Calculated properties

BST50 (BaSrTi2O6) in Fm-3m by GGA-PBE (remark: doubtful: the cell and its end members may not have kept one structure) → enthalpy of mixing ΔH_mix from the Pm-3m end members SrTiO3 and BaTiO3 7.483 meV/atom